Computed values

antipolar orthorhombic (Pbca) Hf0.5Zr0.5O2 with Y on 6.25% of the cation sites and compensating vacancies on 1.56% of the O sites, clamped to the polar phase's (111) plane at +2% biaxial strain, in its own lowest orientation, one quasi-random Hf15Zr15Y2O63 cell / r²SCAN+rVV10 / effective coordination number (ECN) of Y 6.4 / average bond distance of Y to its bonded neighbors 2.278 Å / effective coordination number (ECN) of Hf 6.7 / average bond distance of Hf to its bonded neighbors 2.145 Å / effective coordination number (ECN) of Zr 6.6 / average bond distance of Zr to its bonded neighbors 2.158 Å
HfO2 (Pca2_1), vanadium-on-Hf substitution / r²SCAN with HSE06 band edges (remark: a further charge may be stable; this method missed its lab check) / highest stable charge q 1 e / minimum stable charge q_min -2 e